Simulation summary

compound; case; functional; remark; result
gas-phase reaction WOBr4 + NH3 → WOBr3(NH2) + HBr; -; ωB97M(2)//PBE0-D3(BJ); not checked against measurements; reaction enthalpy change, ΔH_rxn (298 K) 24.6 kJ mol⁻¹
Heusler MgNi₂Sn; r2SCAN-relaxed structure; LAK; -; mean Fermi velocity vF 6.99 ×10⁵ m/s
additional H atom in a-Ta₄N₅; averaged over cells, tunneling neglected; PBEsol + harmonic transition-state theory on rescaled r2SCAN geometries and vibrations; "not checked against measurements; for H in metallic glasses such barriers are mostly above the measured ones; a learned potential made the glass; may be off by several orders of magnitude"; "log10 of the diffusion coefficient in m²/s at 25 °C -34.4; log10 of the diffusion coefficient in m²/s at 100 °C -28.8; log10 of the diffusion coefficient in m²/s at 400 °C -18.7"
amorphous InGaO_x (In/Ga = 1/1); O atom (bonded to 1 In and 2 Ga at 1.84 to 2.19 Å), no defects, quench #3; LAK on r2SCAN geometries; "such values missed their lab check; a learned potential made the glass"; C_Q (e²qQ/h) of ¹⁷O 4.65 MHz